First-principles data

1. Ge dangling bond back-bonded to three Si atoms near the SiO$_{2}$/relaxed Si$_{0.75}$Ge$_{0.25}$(001) interface, 0.5 Å into the Si0.75Ge0.25 from interface 2, total charge 0, reaction: Ge• + H2 → Ge-H + H: HSE (remark: one path at one site in one model; this method missed its lab check) E$_{IS}$ − E(DB⁰) − E(H$_{2}$, gas) 0.02 eV, transition-state energy relative to the isolated neutral dangling bond and gas-phase H$_{2}$ 1.42 eV, reaction energy ΔE$_{r}$ with non-interacting reactants and non-interacting products 1.39 eV